We ran HSE06 on the (001) surface of WTi3O8 (space group Immm) (10.0 Å film) and found that its calculated band gap is 0.0 eV. When tetragonal Y2ZnAl (110) (space group #123) (film 5.0 angstroms in thickness) is calculated with r2SCAN, the calculated band gap is 0.0 eV. When Ba3SrCa4Bi4S2 (space group Amm2) is calculated with HSE06, the calculated band gap is 1.1 eV. When Ti5MoCu2 (space group I4/mmm) is calculated with HSE06, the calculated band gap is 0.0 eV.